Simulation summary

Calculations on an In atom (bonded to 4 O; 3.99 Å from the defect) at interstitial H (charge -1; as H on metal; nearest metals Zn at 1.6 Å, In at 2.0 Å, Zn at 2.8 Å, Zn at 3.5 Å and Zn at 3.6 Å) in a-InGaZnO (In:Ga:Zn = 2:1:2) with r²SCAN (remark: not checked against measurements; a learned potential made the glass; usually not the lowest form at this charge; without the cell's charged background, about 0.2 eV higher per unit of positive charge; with the core hole its sign may differ) yield an initial-state In 1s binding-energy shift (relative to its element's mean in the defect-free film) of 0.12 eV and an initial-state In 1s binding-energy shift (relative to the same atom without the defect) of 0.01 eV.
Calculations on an In atom (with a share of the trapped electrons; neighbours O at 2.15, 2.17, 2.24, 2.24 and 2.62 Å; nearest metal In at 2.76 Å; 2.96 Å from the defect) at interstitial H (charge -1; as a hydroxyl; nearest metals In at 2.5 Å, In at 2.6 Å, In at 2.6 Å, In at 2.7 Å and In at 3.0 Å) in amorphous In-Zn-O with In:Zn = 5:1 with r²SCAN (remark: not checked against measurements; a learned potential made the glass; it may ionize in a larger cell; metals trap two of the electrons, and in HSE06 such forms are almost never as stable as charge +1; includes a lasting rearrangement of the glass; without the cell's charged background, about 0.2 eV higher per unit of positive charge; with the core hole its sign may differ) yield an initial-state In 1s binding-energy shift (relative to its element's mean in the defect-free film) of 0.30 eV and an initial-state In 1s binding-energy shift (relative to the same atom without the defect) of 0.28 eV.
Calculations on an In atom (bonded to 6 O; 3.39 Å from the defect) at an O vacancy holding one H (charge -1; as H on metal; the missing O was bonded to 3 In; nearest metals In at 2.0 Å, In at 2.2 Å, In at 2.3 Å, Ga at 3.2 Å and Zn at 3.6 Å) in InGaZnO₄ in a low-density amorphous state at 4.75 g/cm³ with r²SCAN (remark: not checked against measurements; a learned potential made the glass; it may ionize in a larger cell; metals trap two of the electrons, and in HSE06 such forms are almost never as stable as charge +1; without the cell's charged background, about 0.2 eV higher per unit of positive charge; with the core hole its sign may differ) yield an initial-state In 1s binding-energy shift (relative to its element's mean in the defect-free film) of -0.14 eV and an initial-state In 1s binding-energy shift (relative to the same atom without the defect) of 0.14 eV.
With r²SCAN, we obtain for an In atom (with a share of the trapped electrons; neighbours O at 2.15, 2.31, 2.35 and 2.40 Å; nearest metal Zn at 2.76 Å; 4.5 Å from the defect) at interstitial H (charge -1; as a hydroxyl; nearest metals Zn at 2.4 Å, Zn at 2.6 Å, In at 2.7 Å, In at 2.7 Å and Zn at 2.8 Å) in a-InGaZnO (In:Ga:Zn = 2:1:3) (remark: not checked against measurements; a learned potential made the glass; it may ionize in a larger cell; metals trap two of the electrons, and in HSE06 such forms are almost never as stable as charge +1; includes a lasting rearrangement of the glass; without the cell's charged background, about 0.2 eV higher per unit of positive charge; with the core hole its sign may differ) an initial-state In 1s binding-energy shift (relative to its element's mean in the defect-free film) of 0.03 eV and an initial-state In 1s binding-energy shift (relative to the same atom without the defect) of 0.10 eV.
Calculations on an In atom (bonded to 6 O; to 5 O without the defect; 3.97 Å from the defect) at interstitial H (charge -1; as a hydroxyl; nearest metals In at 2.4 Å, In at 2.5 Å, In at 2.6 Å, In at 2.7 Å and In at 2.9 Å) in amorphous In-Ga-Zn oxide (In:Ga:Zn = 10:1:1) with r²SCAN (remark: not checked against measurements; a learned potential made the glass; the structure isn't a minimum in HSE06; it may ionize in a larger cell; metals trap two of the electrons, and in HSE06 such forms are almost never as stable as charge +1; includes a lasting rearrangement of the glass; without the cell's charged background, about 0.2 eV higher per unit of positive charge; with the core hole its sign may differ) yield an initial-state In 1s binding-energy shift (relative to its element's mean in the defect-free film) of -0.14 eV and an initial-state In 1s binding-energy shift (relative to the same atom without the defect) of -0.27 eV.
With r²SCAN, we obtain for an In atom (with a share of the trapped electrons; neighbours O at 2.23, 2.25, 2.28 and 2.30 Å; nearest metal Zn at 3.10 Å; 1.66 Å from the defect) at an O vacancy holding one H (charge -1; as H on metal; the missing O was bonded to 3 In and 1 Zn; nearest metals In at 1.7 Å, In at 2.1 Å, In at 2.5 Å, In at 2.7 Å and Zn at 3.7 Å) in a-InGaZnO (In:Ga:Zn = 3:1:2) (remark: not checked against measurements; a learned potential made the glass; it may ionize in a larger cell; metals trap two of the electrons, and in HSE06 such forms are almost never as stable as charge +1; without the cell's charged background, about 0.2 eV higher per unit of positive charge; with the core hole its sign may differ) an initial-state In 1s binding-energy shift (relative to its element's mean in the defect-free film) of 0.28 eV and an initial-state In 1s binding-energy shift (relative to the same atom without the defect) of 0.38 eV.
Calculations on an In atom (bonded to 6 O; to 5 O without the defect; 2.64 Å from the defect) at interstitial H (charge -1; as a hydroxyl; nearest metals Zn at 2.3 Å, In at 2.6 Å, Ga at 2.7 Å, In at 2.8 Å and Ga at 2.8 Å) in amorphous In-Ga-Zn oxide (In:Ga:Zn = 1:1:4) with r²SCAN (remark: not checked against measurements; a learned potential made the glass; it may ionize in a larger cell; metals trap two of the electrons, and in HSE06 such forms are almost never as stable as charge +1; without the cell's charged background, about 0.2 eV higher per unit of positive charge; with the core hole its sign may differ) yield an initial-state In 1s binding-energy shift (relative to its element's mean in the defect-free film) of -0.17 eV and an initial-state In 1s binding-energy shift (relative to the same atom without the defect) of -0.34 eV.
Calculations on an In atom (bonded to 5 O; 3.85 Å from the defect) at an O vacancy holding one H (charge +1; as H on metal; the missing O was bonded to 3 In and 1 Zn; nearest metals In at 2.0 Å, In at 2.4 Å, In at 2.5 Å, Zn at 2.9 Å and In at 3.4 Å) in amorphous In-Ga-Zn oxide (In:Ga:Zn = 5:1:3) with r²SCAN (remark: not checked against measurements; a learned potential made the glass; the structure isn't a minimum in HSE06; without the cell's charged background, about 0.2 eV higher per unit of positive charge; with the core hole its sign may differ) yield an initial-state In 1s binding-energy shift (relative to its element's mean in the defect-free film) of 0.49 eV and an initial-state In 1s binding-energy shift (relative to the same atom without the defect) of -0.06 eV.
With r²SCAN, we obtain for an In atom (bonded to 5 O; 2.78 Å from the defect) at interstitial H (charge +1; as a hydroxyl; nearest metals In at 2.5 Å, In at 2.6 Å, In at 2.7 Å, In at 2.8 Å and In at 3.0 Å) in amorphous In₂O₃ (remark: not checked against measurements; a learned potential made the glass; without the cell's charged background, about 0.2 eV higher per unit of positive charge; with the core hole its sign may differ) an initial-state In 1s binding-energy shift (relative to its element's mean in the defect-free film) of -0.07 eV and an initial-state In 1s binding-energy shift (relative to the same atom without the defect) of -0.10 eV.
Calculations on an In atom (bonded to 5 O; to 6 O without the defect; 2.33 Å from the defect) at an O vacancy (charge +2; the missing O was bonded to 3 In and 1 Ga; nearest metals In at 2.2 Å, In at 2.3 Å, In at 2.4 Å, Ga at 2.4 Å and In at 3.1 Å) in amorphous In-Ga-Zn oxide (In:Ga:Zn = 4:1:1) with r²SCAN (remark: not checked against measurements; a learned potential made the glass; without the cell's charged background, about 0.2 eV higher per unit of positive charge; with the core hole its sign may differ) yield an initial-state In 1s binding-energy shift (relative to its element's mean in the defect-free film) of 0.30 eV and an initial-state In 1s binding-energy shift (relative to the same atom without the defect) of 0.42 eV.
Calculations on an In atom (bonded to 6 O; 3.79 Å from the defect) at interstitial H (charge +1; as a hydroxyl; nearest metals Zn at 2.3 Å, In at 2.6 Å, In at 2.6 Å, Zn at 2.6 Å and In at 2.9 Å) in amorphous In-Zn oxide (In:Zn = 2:1) with r²SCAN (remark: not checked against measurements; a learned potential made the glass; without the cell's charged background, about 0.2 eV higher per unit of positive charge; with the core hole its sign may differ) yield an initial-state In 1s binding-energy shift (relative to its element's mean in the defect-free film) of 0.13 eV and an initial-state In 1s binding-energy shift (relative to the same atom without the defect) of -0.05 eV.
Calculations on an In atom (bonded to 5 O; 2.31 Å from the defect) at an O vacancy (charge 0; the missing O was bonded to 4 In; nearest metals In at 1.8 Å, In at 2.2 Å, In at 2.3 Å, In at 2.4 Å and Ga at 3.6 Å) in amorphous In-Ga-O with In:Ga = 3:1 with r²SCAN (remark: not checked against measurements; a learned potential made the glass; with the core hole its sign may differ) yield an initial-state In 1s binding-energy shift (relative to its element's mean in the defect-free film) of 0.26 eV and an initial-state In 1s binding-energy shift (relative to the same atom without the defect) of -0.14 eV.
With r²SCAN, we obtain for an In atom (bonded to 6 O; 3.94 Å from the defect) at an O vacancy holding two H (charge +2; as one H on metal and a hydroxyl; the missing O was bonded to 3 In; nearest metals In at 2.0 Å, In at 2.2 Å, In at 2.2 Å, Ga at 3.0 Å and Zn at 3.1 Å) in amorphous In-Ga-Zn oxide (In:Ga:Zn = 4:2:3) (remark: not checked against measurements; a learned potential made the glass; without the cell's charged background, about 0.2 eV higher per unit of positive charge; with the core hole its sign may differ) an initial-state In 1s binding-energy shift (relative to its element's mean in the defect-free film) of -0.40 eV and an initial-state In 1s binding-energy shift (relative to the same atom without the defect) of 0.14 eV.
With r²SCAN, we obtain for an In atom (bonded to 6 O and 1 H; to 6 O without the defect; 2.08 Å from the defect) at interstitial H (charge -1; as H on metal; nearest metals Zn at 1.9 Å, In at 1.9 Å, In at 2.1 Å, In at 3.2 Å and In at 3.3 Å) in amorphous In-Ga-Zn oxide (In:Ga:Zn = 2:2:1) (remark: not checked against measurements; a learned potential made the glass; usually not the lowest form at this charge; without the cell's charged background, about 0.2 eV higher per unit of positive charge; with the core hole its sign may differ) an initial-state In 1s binding-energy shift (relative to its element's mean in the defect-free film) of -0.16 eV and an initial-state In 1s binding-energy shift (relative to the same atom without the defect) of 0.07 eV.
Calculations on an In atom (bonded to 5 O; to 6 O without the defect; 2.67 Å from the defect) at an O vacancy (charge +2; the missing O was bonded to 1 In, 2 Ga and 1 Zn; nearest metals Ga at 1.9 Å, Ga at 2.2 Å, Zn at 2.3 Å, In at 2.7 Å and Ga at 3.0 Å) in a-InGaZnO (In:Ga:Zn = 2:3:1) with r²SCAN (remark: not checked against measurements; a learned potential made the glass; without the cell's charged background, about 0.2 eV higher per unit of positive charge; with the core hole its sign may differ) yield an initial-state In 1s binding-energy shift (relative to its element's mean in the defect-free film) of 0.23 eV and an initial-state In 1s binding-energy shift (relative to the same atom without the defect) of 0.27 eV.
With r²SCAN, we obtain for an In atom (neighbours O at 2.09, 2.10, 2.15, 2.17 and 2.27 Å; H at 2.13 Å; nearest metal Ga at 3.02 Å; 2.13 Å from the defect) at interstitial H (charge -1; as H on metal; nearest metals In at 2.1 Å, In at 2.2 Å, In at 2.2 Å, In at 2.9 Å and Zn at 2.9 Å) in a-InGaZnO (In:Ga:Zn = 5:1:6) (remark: not checked against measurements; a learned potential made the glass; usually not the lowest form at this charge; without the cell's charged background, about 0.2 eV higher per unit of positive charge; with the core hole its sign may differ) an initial-state In 1s binding-energy shift (relative to its element's mean in the defect-free film) of -0.06 eV and an initial-state In 1s binding-energy shift (relative to the same atom without the defect) of -0.03 eV.